Simulation summary

PET-OMat-S (machine-learned potential) gives Mn2Co5Pt3 [P3m1] a lowest optical phonon at the zone centre (negative if imaginary) of 16.20 cm⁻¹.

PET-OMat-S (machine-learned potential) gives Al$_{3}$AsSb$_{2}$ [P$\bar{4}$m2, No. 115] a lowest optical phonon at the zone centre (negative if imaginary) of 48.83 cm⁻¹.

GGA-PBEsol gives SnSi$_{2}$Ge$_{3}$ [I$\bar{4}$m2, No. 119] (+1% biaxial strain in the (001) plane) a lowest optical phonon at the zone centre (negative if imaginary) of 59.81 cm⁻¹.

MACE-MPA-0 (machine-learned potential) gives Cd$_{6}$S$_{2}$Se$_{3}$Te [P3m1, No. 156] a lowest optical phonon at the zone centre (negative if imaginary) of 20.22 cm⁻¹.

r²SCAN+rVV10 gives ordered W$_{0.5}$Mo$_{0.5}$Te$_{2}$ [P$\bar{6}$m2, No. 187] a lowest optical phonon at the zone centre (negative if imaginary) of 22.75 cm⁻¹.

PET-OMAD-S (machine-learned potential) gives In$_{5}$GaP$_{6}$ [P31m, No. 157] a lowest optical phonon at the zone centre (negative if imaginary) of 53.27 cm⁻¹.

GGA-PBE predicts that AlCu [P63/mmc] (on the lattice of SnCu) has a lowest optical phonon at the zone centre (negative if imaginary) of 75.10 cm⁻¹.

SevenNet-l3i5+D3(BJ) (machine-learned potential) predicts that ordered CdS$_{0.5}$Se$_{0.5}$ [R3m, No. 160] (-3% biaxial strain in the (0001) plane, other dimensions held) has a lowest optical phonon at the zone centre (negative if imaginary) of 15.73 cm⁻¹.

GGA-PBEsol predicts that Na$_{6}$NP [P$\bar{6}$m2, No. 187] has a lowest optical phonon at the zone centre (negative if imaginary) of -39.52 cm⁻¹.

PET-OMat-S (machine-learned potential) gives TaWRu$_{6}$ [P4/mmm, No. 123] a lowest optical phonon at the zone centre (negative if imaginary) of 103.1 cm⁻¹.

GGA-PBEsol gives a 2D sheet of NaNbCl$_{6}$ (-1.5% biaxial strain in its plane) a lowest optical phonon at the zone centre (negative if imaginary) of 18.53 cm⁻¹.

PET-OMat-S+D3(BJ) (machine-learned potential) gives InGaPAs [P3m1, No. 156] (+1% biaxial strain in the (11-20) plane) a lowest optical phonon at the zone centre (negative if imaginary) of 49.00 cm⁻¹.

SevenNet-l3i5 (machine-learned potential) predicts that HfGeSiO$_{6}$ [P2, No. 3] has a lowest optical phonon at the zone centre (negative if imaginary) of -80.81 cm⁻¹.

GGA-PBE gives CdMnS2 [P3m1] (on the lattice of CdMnSe2) a lowest optical phonon at the zone centre (negative if imaginary) of 63.40 cm⁻¹.

GGA-PBEsol gives Pb3S2Se [P-3m1] (-0.75% uniaxial strain along [0001]) a lowest optical phonon at the zone centre (negative if imaginary) of 46.59 cm⁻¹.

DFT-LDA predicts that LaHg$_{2}$ [P6/mmm, No. 191] has a lowest optical phonon at the zone centre (negative if imaginary) of 51.42 cm⁻¹.